First-principles data

hydroxylated rutile-phase SnO₂(110) with 4.7 on-top OH and 4.7 bridging OH per square nanometre, surface O atom (bonded to 2 Sn; accepting an H bond from N, accepting an H bond from O; 0.7 Å below the adsorbate-free surface's top heavy atom) beside the adsorbed product of the step (O)2Sn(NMe2)2* + H2O → (O)2Sn(NMe2)(OH)* + HNMe2 (earlier: Sn(NMe2)4 binds at O-H and loses NMe2 as HNMe2, then the grafted group loses NMe2 as HNMe2 to another O-H), surface coverage 0.78 nm⁻² | PBEsol ΔSCF on r2SCAN+rVV10 geometries (remark: its lab check passed, but had no case like this; one NMe2 had taken a further hydrogen beforehand, which the equation doesn't show; the product may have lower forms) | O 1s core ionization energy (relative to the vacuum level of the surface with no adsorbate, calibrated using one experimental peak) 535.51 eV | O 1s relative binding energy (substrate line set to zero) -0.43 eV
Pd₂Si (palladium silicide) (#189), freestanding 1.68 nm thick membrane with (101̄0) surface orientation, made, atomic layers: 21, termination: Pd on Si (both surfaces), as-cut outer layer spacing: 0.34 Å | r2SCAN | relaxed interlayer spacing d_1,2 (layers numbered from the top) 0.261 Å | relaxed interlayer spacing d_2,3 (layers numbered from the top) 0.197 Å | relaxed interlayer spacing d_3,4 (layers numbered from the top) 1.537 Å
Ru monomer on Ir(110) | transition-state theory on r2SCAN+rVV10 with PBEsol's prefactor (remark: this method missed its lab check on barriers; functionals disagree on its spin; the slab's magnetism may be an artefact; the prefactor is assumed, and may be tenfold off) | per-path rate constant for adatom exchange with a surface atom at 25 °C 9.4e-08 s⁻¹ | per-path rate constant for adatom exchange with a surface atom at 100 °C 0.00064 s⁻¹ | per-path rate constant for adatom exchange with a surface atom at 250 °C 15 s⁻¹ | per-path rate constant for adatom exchange with a surface atom at 400 °C 4000 s⁻¹
Ni₂Si (dinickel silicide) (#62), He bound to the Si vacancy | r2SCAN+rVV10 on rescaled r2SCAN geometries (remark: not checked against measurements) | log₁₀ cv for 50% He trapping at 100 °C (cv in vacancies per host atom) -38.1 | log₁₀ cv for 50% He trapping at 400 °C (cv in vacancies per host atom) -21.5 | log₁₀ cv for 50% He trapping at 800 °C (cv in vacancies per host atom) -13.9